* Sr2Pt3CuAl4 (P-4m2): r²SCAN reflectance at 450 nm 65 %, reflectance at 550 nm 68 %, reflectance at 633 nm 69 %, reflectance at 650 nm 69 %
* LaRh2GaAs (lanthanum rhodium gallium arsenide) (P4/nmm): r²SCAN mean Bader effective charge Q_B of La 1.59 e, mean Bader effective charge Q_B of Rh -0.71 e, mean Bader effective charge Q_B of Ga 0.20 e, mean Bader effective charge Q_B of As -0.37 e
* Y-Cu-In compound YCu2In3 (P6/mmm): r²SCAN ω_p 4.32 eV, root-mean-square Fermi velocity 6.70 ×10⁵ m/s, product of resistivity and mean free path 18.7 ×10⁻¹⁶ Ω m², minimum plasma frequency 3.97 eV, max. plasma freq. 4.49 eV, product of resistivity and electron mean free path along the most favourable axis 17.1 ×10⁻¹⁶ Ω m²
* CsRb2U2O7 (cesium rubidium uranium oxide) (Cmcm): r²SCAN+U energy offset ΔE to the next same-spin valence band 0.00 eV, ΔE to VB top of opposite spin 0.79 eV
* CrCoB (Pnma): r²SCAN average volume of chromium atoms by Bader partitioning 9.0 Å3, average volume of cobalt atoms by Bader partitioning 10.1 Å3, average volume of boron atoms by Bader partitioning 8.5 Å3
* Y6InAl5 (Immm): r²SCAN spectral width of the indefinite-permittivity range 0.00 eV, mean interband ε″ (800–2500 nm) 22
* CaS (P63/mmc): r²SCAN ratio of bulk to shear moduli (K/G) 1.51, speed of longitudinal sound waves 6.67 km/s, S-wave velocity V_S 3.95 km/s, Debye sound velocity v_D 4.38 km/s, Debye temperature T_D 456 K, minimal lattice thermal conductivity (k_min) 0.99 W/mK
* Mg3Rh2P2 (magnesium rhodium phosphide) (Pbcm): r²SCAN Rh-site V_zz 8.32 ×10²¹ V/m², EFG asymmetry (Rh) 0.80
* LiBaNpTe3 (lithium barium neptunium telluride) (Cmcm): r²SCAN+rVV10 calculated electronic band gap 0.81 eV
* As1 Cd1 P1 Sn1 (I2_12_12_1): HSE calculated E_g (direct) 0.75 eV, calculated E_g^SOC 0.69 eV, calculated smallest same-k valence-to-conduction gap with SOC 0.69 eV
* Cs3BS3 (P21/c): r²SCAN+rVV10 band gap pressure coefficient -21.6 meV/GPa, calculated hydrostatic deformation potential of the gap (dE_g/dlnV) 0.35 eV, calculated change in the smallest direct energy gap per unit volumetric strain 0.11 eV, inverse volume compressibility 16.3 GPa
* CaSc2GaO (P4/mmm): r²SCAN interband ε_2 at 3 eV 11, interband ε_2 at 5 eV 4.3
* Na2 O7 P2 Pd1 (C2/c): r²SCAN formation energy from the elements -2.12 eV per atom
* Mg2Ag5Al3 (C2/m): r²SCAN bulk resistivity times mean free path along the axis where the product is largest 18.3 ×10⁻¹⁶ Ω m²
* La-Ru-Ga compound La3RuGa (Pnma): r²SCAN La 5d orbital occupancy per atom 2.2, occupied La 5d band centre relative to E_F -1.67 eV, La 4f orbital occupancy per atom 0.2, occupied La 4f band centre relative to E_F -1.53 eV, Ru 4d orbital occupancy per atom 7.3, occupied Ru 4d band centre relative to E_F -2.19 eV
* Ba2Cu2ThSe5 (C2/m): r²SCAN+rVV10 modulus of elasticity in shear 27.5 GPa, tensile modulus 69.7 GPa, Poisson's ratio (μ) 0.27, mass per unit volume 6.50 g/cm^3, inverse volume compressibility 49.3 GPa, Ranganathan–Ostoja-Starzewski anisotropy index 0.58
* BiAm3Ru4O14 (bismuth americium ruthenium oxide) (R-3m): r²SCAN average volume of bismuth atoms by Bader partitioning 16.6 Å3, average volume of americium atoms by Bader partitioning 16.6 Å3, average volume of ruthenium atoms by Bader partitioning 11.3 Å3, average volume of oxygen atoms by Bader partitioning 11.6 Å3
* Ca3Pd4Sb2 (C2/m): r²SCAN Pd 4d orbital occupancy per atom 9.5, occupied Pd 4d band centre relative to E_F -2.96 eV, Sb 5s orbital occupancy per atom 1.7, occupied Sb 5s band centre relative to E_F -9.79 eV, Sb 5p orbital occupancy per atom 4.1, occupied Sb 5p band centre relative to E_F -3.17 eV
* C1 Hf3 Sb1 (Cmcm): r²SCAN average volume of hafnium atoms by Bader partitioning 15.4 Å3, average volume of carbon atoms by Bader partitioning 14.7 Å3, average volume of antimony atoms by Bader partitioning 28.9 Å3
* Ca2Pd2As (calcium palladium arsenide) (Immm): r²SCAN interband ε_2 at 0.5 eV 2.7, interband ε_2 at 0.75 eV 6.4, interband ε_2 at 1 eV 9.9, interband ε_2 at 1.25 eV 12, interband ε_2 at 1.5 eV 8.4, interband ε_2 at 2 eV 20
* Mg-Pd-Au-Sn compound MgPdAuSn (F-43m): r²SCAN Sn 5p orbital occupancy per atom 3.3, occupied Sn 5p band centre relative to E_F -3.93 eV
* Hf-Au-Zn compound HfAu8Zn2 (C2/m): r²SCAN Hf 5d PDOS at E_F (states/eV/Hf atom) 0.73, Au 5d PDOS at E_F (states/eV/Au atom) 0.068, Zn 3d PDOS at E_F (states/eV/Zn atom) 0.005
* Pb2ScInBr8 (lead scandium indium bromide) (P2/m): r²SCAN+rVV10 shifted to the HSE06 gap calculated optical absorption onset relative to E_g 0.26 eV, direct optical absorption onset E_onset at 10 μm⁻¹ 2.73 eV, 589 nm absorption coefficient due to k-conserving transitions 0.00 per μm, limiting efficiency of a 0.5-micrometre-thick solar cell based on the direct absorption spectrum 11.8 %
* Sr2CuF6 (strontium copper fluoride) (Pba2): r²SCAN shifted to the HSE06 gap index of refraction for a-polarized light (589 nm) 1.45, refractive index at 589 nm for light polarized along b 1.45, n_c(589 nm) 1.46
* Co3Ni4 (I4/mmm): r²SCAN formation energy from the elements 0.00 eV per atom
* Nb-Ru-Pd compound Nb2RuPd (P4/mmm): r²SCAN DOS at the Fermi level 0.82 per eV per atom
* YbRh6As4 (P-6m2): r²SCAN elastic constant C11 291 GPa, elastic constant C12 138 GPa, elastic constant C13 150 GPa, elastic constant C33 256 GPa, elastic constant C44 53.0 GPa
* Y-Ru-Bi compound Y12Ru6Bi (Im-3), Ru-99 Mossbauer data: r²SCAN δ_IS (Ru, rel. to Ru metal) 0.13 mm/s, quadrupolar coupling constant at the Ru nucleus 0.95 mm/s, Ru-site V_zz 12.2 ×10²¹ V/m², EFG asymmetry (Ru) 0.51
* Sr3Zn8 (Immm): r²SCAN ħω_p (intraband, unscreened) 4.76 eV, lowest principal unscreened plasma frequency 3.85 eV, lowest volume plasmon energy E_p 10.49 eV, plasmonic quality factor −ε_1/ε_2 at 633 nm 1.5, α_s (opaque sample) 26 %, fraction of daylight transmitted by a 10-nm-thick film 40 %
* Fe-Al compound FeAl2 (Fd-3m): r²SCAN Fe-site V_zz -0.18 ×10²¹ V/m², EFG asymmetry (Fe) 0.00
* Ba-Mg-Au compound BaMg4Au (Pmma): r²SCAN Ba 5p orbital occupancy per atom 6.0, occupied Ba 5p band centre relative to E_F -14.01 eV, Au 5d orbital occupancy per atom 9.8, occupied Au 5d band centre relative to E_F -5.15 eV
* Ca2Ga2SiO6(OH)2 (I-42m): r²SCAN electron effective mass in the ab plane 0.47 m_e, effective mass of electrons along the crystallographic c axis 0.46 m_e